## ordered Si₀.₅Ge₀.₅(100) (Fmmm, orthorhombic), 13.7 Å film, hydrogen-capped
BEEF-vdW results
E_vac − E_CBM: 4.08 eV

## Mg2MnO3 (C2/m), Ca substituting for Mg, 1 in 8
r2SCAN+rVV10 results
net magnetic moment of the simulation cell (spin only): 0.000 Bohr magnetons
highest spin magnetic moment among all atomic sites: 4.367 Bohr magnetons

## Sr4Al2Ge2BiAs (Pm)
DFT (r2SCAN) results
ΔEf: -0.70 eV per atom

## C3NH5Br, sheet
hybrid DFT (HSE06) results
VBM depth below vacuum: 7.54 eV

## Y₅TeSe₅ (C2/m, monoclinic)
DFT (r2SCAN) results
minimum interatomic distance: 2.823 angstrom

## BeCu₂Cl₄ (I4̄2m, tetragonal), neutral copper vacancy (V_Cu), 35-atom cell
DFT (r2SCAN) results
average outward relaxation of the first-neighbor shell around the defect: -0.018 angstrom
largest host-atom relaxation distance: 0.103 angstrom

## HgZn₂S₃(112̄0) (P3m1, trigonal), 7.8 Å film
PET-OMat-S+D3(BJ) (machine-learned potential) results
surface energy per unit area: 0.49 J/m2

## MgLa2Si2 (P4/mbm), Ce substituting for La, 1 in 12
DFT (r2SCAN) results
density of states within about 0.4 eV of the Fermi energy: 0.456 states/eV per atom
spin polarization near EF: 19.42 %
net magnetic moment of the simulation cell (spin only): 0.557 Bohr magnetons
highest spin magnetic moment among all atomic sites: 0.741 Bohr magnetons